First-principles data

With r2SCAN+rVV10//rev-vdW-DF2, we obtain for acetylacetonate transfer from adsorbed Al(CH₃CH(CH₂)CH₃)(acac) to the Al/Sc-terminated Al₃Sc(111) surface leaving adsorbed Al(CH₃CH(CH₂)CH₃) (acac: acetylacetonate) (remark: the same calculation in rev-vdW-DF2 missed its lab check; DFT didn't follow the whole path) a reaction barrier measured from the adsorbed reactant of 0.59 eV.

With RPBE//rev-vdW-DF2, we obtain for the reaction CH2C(O)CHC(CH2)O* → CH2C(O)CHC(CH)O* + H* on Rh(111) precovered with 4.0 N per nm² (1.01 nm² cell) a reaction barrier measured from the adsorbed reactant of 1.12 eV, a reverse Ea relative to isolated adsorbed products of 0.36 eV and a coverage-induced shift of the transition-state energy from its clean-surface value, both relative to the gas phase of 0.50 eV.

Calculations on the elementary step MoCl₄* → MoCl₃* + Cl* on H-covered Mo(110) with 10.7 preadsorbed H atoms per nm² (1.12 nm² cell) with optB88-vdW//rev-vdW-DF2 (remark: the same calculation in rev-vdW-DF2 missed its lab check on clean surfaces' barriers; it may split as it lands) yield a reaction barrier measured from the adsorbed reactant of 0.27 eV.

Calculations on the reaction SiClOC(CH3)(CHC(CH3)(O))* → SiOC(CH3)(CHC(CH3)(O))* + Cl* on Ni/Si-terminated NiSi(010) (axes b < a < c) with rev-vdW-DF2 (remark: this method missed its lab check) yield a reaction barrier measured from the adsorbed reactant of 0.75 eV.

Calculations on the elementary step BF₃* + * → BF₂* + F* on Ru(0001) with rev-vdW-DF2 (remark: this method missed its lab check) yield a reaction barrier measured from the adsorbed reactant of 0.67 eV and a transition-state energy referenced to the vapour-phase reactant of 0.47 eV.

With RPBE//rev-vdW-DF2, we obtain for the reaction SiF* → F* + Si* on Si-terminated NiSi2(111) a reaction barrier measured from the adsorbed reactant of 0.52 eV.

With optB88-vdW//rev-vdW-DF2, we obtain for the reaction CH3CO* → CH2CO* + H* on Ir(211) (remark: the same calculation in rev-vdW-DF2 missed its lab check) a reaction barrier measured from the adsorbed reactant of 1.11 eV.

With optB88-vdW//rev-vdW-DF2, we obtain for SiH₃OC(CH₃)(CHC(CH₃)(O))* → acac* + SiH₃* on the Ru/Si-terminated (110) surface of CsCl-type RuSi (acac: acetylacetonate) (remark: the same calculation in rev-vdW-DF2 missed its lab check; a lower, chelated state may have been missed; it probably has a faster way to split) a reaction barrier measured from the adsorbed reactant of 0.91 eV.

Calculations on the reaction Al(hfac)Cl2* → AlCl2* + hfac* on Al-terminated θ-CuAl2(001) (hfac: hexafluoroacetylacetonate) with r2SCAN+rVV10//rev-vdW-DF2 (remark: the same calculation in rev-vdW-DF2 missed its lab check; DFT didn't follow the whole path) yield a reaction barrier measured from the adsorbed reactant of 0.96 eV and a transition-state energy referenced to the vapour-phase reactant of -1.76 eV.

Calculations on the reaction CHCCH* → CHCC* + H* on Mo/Si-terminated tetragonal MoSi2(110) with RPBE//rev-vdW-DF2 (remark: a much lower path may exist) yield a reaction barrier measured from the adsorbed reactant of 1.70 eV.

Calculations on the reaction (Cp)* → cyclo[CCHCHCHCH]* + H* on Si-terminated C54-TiSi2(111) with optB88-vdW//rev-vdW-DF2 (remark: the same calculation in rev-vdW-DF2 missed its lab check; the surface itself rearranges) yield a reaction barrier measured from the adsorbed reactant of 1.21 eV.

With RPBE//rev-vdW-DF2, we obtain for the reaction CH3O* → HCHO* + H* on Si-terminated ZrSi2(021) (axes c < a < b) a reaction barrier measured from the adsorbed reactant of 1.81 eV.

With optB88-vdW//rev-vdW-DF2, we obtain for the reaction chain-C6* → 2 CCC* on Al-terminated Al3Ti(110) (chain-C6: a chain of bare carbon atoms) (remark: the same calculation in rev-vdW-DF2 missed its lab check; the surface itself rearranges) a reaction barrier measured from the adsorbed reactant of 0.20 eV.

Calculations on the reaction SiF3N(CH3)2* → SiF2N(CH3)2* + F* on Co/Si-terminated CoSi(100) with RPBE//rev-vdW-DF2 (remark: the reactant is unbound in this method, so this means little) yield a reaction barrier measured from the adsorbed reactant of 0.89 eV.

With r2SCAN+rVV10//rev-vdW-DF2, we obtain for the dissociation step *Ir(CH₂CHCH₂)(CO) → *Ir(CH₂CHCH₂) + *CO on the (110) facet of IrAl terminated by both Al and Ir (remark: the same calculation in rev-vdW-DF2 missed its lab check) a reaction barrier measured from the adsorbed reactant of 0.68 eV.